Simulation summary

HSE06 gives tetragonal (P42/nmc) HfO$_2$ co-doped with Y on 12.5% and Ge on 6.25% of the cation sites, with compensating vacancies on 3.12% of the O sites (no applied stress, one SQS realization with cell contents Hf$_{26}$Y$_4$Ge$_2$O$_{62}$) (remark: not checked against measurements; the tetragonal cell is distorted, and is tetragonal only on average) a mean optical dielectric constant of 4.29.

r2SCAN predicts that tetragonal (P42/nmc) Hf0.5Zr0.5O2 with La on 9.38% of the cation sites and V on 9.38% of the cation sites (stress-free, one quasi-random Hf13Zr13La3V3O64 cell) (remark: not checked against measurements; the tetragonal cell is distorted, and is tetragonal only on average) has a mean optical dielectric constant of 5.00.

PBEsol gives barium and tungsten co-doped tetragonal-phase ZrO$_2$ (P42/nmc), at 3.12% and 3.12% of cation sites, respectively (no applied stress, one SQS realization with cell contents Zr$_{30}$BaWO$_{64}$) (remark: not checked against measurements) a mean optical dielectric constant of 5.55.

r2SCAN predicts that the P21/c monoclinic phase of HfO$_2$ with K dopants at 6.25% of cation sites and charge-neutralizing O vacancies at 4.69% of sites (no applied stress, one SQS realization with cell contents Hf$_{30}$K$_2$O$_{61}$) (remark: not checked against measurements) has a mean optical dielectric constant of 4.39.

LDA gives Gd/F co-substituted tetragonal Hf$_{0.5}$Zr$_{0.5}$O$_2$ of space group P42/nmc, with Gd on 12.5% of cation sites and F on 6.25% of anion sites (no applied stress, one SQS realization with cell contents Hf$_{14}$Zr$_{14}$Gd$_4$O$_{60}$F$_4$) (remark: not checked against measurements) a mean optical dielectric constant of 5.17.

HSE06 gives monoclinic (P21/c) HfO2 with Sr on 3.12% of the cation sites and Nb on 6.25% of the cation sites (stress-free, one quasi-random Hf29Nb2SrO64 cell) (remark: not checked against measurements) a mean optical dielectric constant of 4.34.

r2SCAN+rVV10 gives Pca2₁ HfO$_2$ with Y on 6.25% and W on 3.12% of the cation sites (no applied stress, one SQS realization with cell contents Hf$_{29}$Y$_2$WO$_{64}$) (remark: not checked against measurements) a mean optical dielectric constant of 4.77.

LDA predicts that the polar Pca2₁ phase of Hf$_{0.5}$Zr$_{0.5}$O$_2$ with 6.25 cat.% Ag and compensating vacancies on 4.69% of O sites (no applied stress, one SQS realization with cell contents Hf$_{15}$Zr$_{15}$Ag$_2$O$_{61}$) (remark: not checked against measurements) has a mean optical dielectric constant of 5.34.